GaTiTaO6 (P42nm), gap: HSE06, wavelength: 193, period: 100, width: 30, height: 150; r²SCAN with the gap of HSE06, with independent particles; film n at 193 nm 2.37; extinction coefficient k of the film at 193 nm 0.92
Hg2Ta3Se6 (P3m1), gap: HSE06, wavelength: 193, period: 100, width: 30, height: 150; r²SCAN+rVV10, with independent particles; film n at 193 nm 1.89; extinction coefficient k of the film at 193 nm 2.03
ZrSnO3 (R-3), gap: HSE06, wavelength: 193, period: 100, width: 30, height: 150; r²SCAN with the gap of HSE06, with independent particles; film n at 193 nm 2.18; extinction coefficient k of the film at 193 nm 1.13
ilmenite nickel(II) titanate (R-3), gap: own, wavelength: 193, period: 100, width: 30, height: 150; r²SCAN, with independent particles; film n at 193 nm 2.04; extinction coefficient k of the film at 193 nm 1.58
Mg3AlN3 (R3m), gap: own, wavelength: 193, period: 100, width: 30, height: 150; r²SCAN, with independent particles; film n at 193 nm 2.23; extinction coefficient k of the film at 193 nm 1.04
In4GaN5 (P21), gap: own, wavelength: 193, period: 100, width: 30, height: 150; r²SCAN with the gap of VASP's r²SCAN+rVV10, with independent particles; film n at 193 nm 2.08; extinction coefficient k of the film at 193 nm 1.09
Ru4GaGe3 (R3), gap: HSE06, wavelength: 193, period: 100, width: 30, height: 150; r²SCAN+rVV10, with independent particles; film n at 193 nm 2.63; extinction coefficient k of the film at 193 nm 2.45
CaPbLuTaO6 (P21), gap: HSE06, wavelength: 193, period: 100, width: 30, height: 150; r²SCAN with the gap of HSE06, with independent particles; film n at 193 nm 2.64; extinction coefficient k of the film at 193 nm 1.39
Nb5SiSb2 (I4/mcm), gap: HSE06, wavelength: 193, period: 100, width: 30, height: 150; r²SCAN+rVV10, with independent particles; film n at 193 nm 2.38; extinction coefficient k of the film at 193 nm 2.14
Sc2Te2Se (R-3m), gap: HSE06, wavelength: 193, period: 100, width: 30, height: 150; r²SCAN+rVV10 with the gap of HSE06, with independent particles; film n at 193 nm 1.76; extinction coefficient k of the film at 193 nm 1.24
SrBi2O4 (R-3m), gap: G0W0, wavelength: 193, period: 100, width: 30, height: 150; r²SCAN with the gap of G₀W₀@r²SCAN, with independent particles; film n at 193 nm 2.24; extinction coefficient k of the film at 193 nm 0.99
SrMgZnN2 (P3), gap: HSE06, wavelength: 193, period: 100, width: 27, height: 150; r²SCAN with the gap of HSE06, with independent particles; film n at 193 nm 2.19; extinction coefficient k of the film at 193 nm 1.19